r2SCAN gives orthorhombic LaScHfO₅ in Pbam a cell volume per atom of 13.8 A^3/atom.

r2SCAN predicts that triclinic In₃WN₅ in P1̄ has an E_form of -0.12 eV/atom.